Computed values

AM05 run on Ga6InP7 (R3m) (remark: doubtful: it includes the strain energy of another functional's geometry) finished: formation energy from the elements = -0.37 eV atom⁻¹
PBEsol run on Al3CuNiPdY3 (P-6) finished: average volume per atom = 18.5 A^3/atom
TPSSh run on PbZnSSe (P63mc) finished: calculated minimum vertical band gap = 1.994 eV
HSE06 run on BiKNaRb (F-43m) finished: formation energy from the elements = -0.42 eV atom⁻¹
PET-OMat-S (machine-learned potential) run on AlBa2NbO6 (Fm-3m) finished: B_0 = 158 GPa
r²SCAN run on AgAlSc4Se8 (P-42m) finished: hole conductivity effective mass (directional harmonic mean) = 1.182 m_0
HSE12s run on O5PTa (P4/nmm), under an applied pressure of 5 GPa finished: calculated minimum vertical band gap = 6.215 eV
LDA run on AuGaO2 (P63/mmc) finished: density of electronic states g(E) within roughly 0.2 eV on either side of the Fermi level = 0.064 states/eV per atom
r²SCAN run on Ba2HfS4 (I4/mmm), under biaxial strain of -0.75% in the (001) plane finished: strain along the (001) plane normal = 0.408 %
LDA run on Au4BrClCs6 (I4/mmm) (remark: doubtful: it includes the strain energy of another functional's geometry) finished: formation energy from the elements = -0.78 eV atom⁻¹
r²SCAN+rVV10 run on Bi2CoO6 (P-31m) finished: magnetization M = 0.34 μB/atom
PET-MAD-S 1.6 (machine-learned potential) run on NbTa2V2 (Amm2) finished: G_Hill = 36.43 GPa, polycrystalline Young's modulus (Hill) = 100.8 GPa, max. Γ phonon freq. (computed cell) = 243.8 cm-1, E_mix (ref. Ta3V2 and Nb3V2, both I4/mmm) = 2.115 meV per atom, ν_H = 0.384, longitudinal sound velocity v_l (polycrystalline) = 4.141 km/s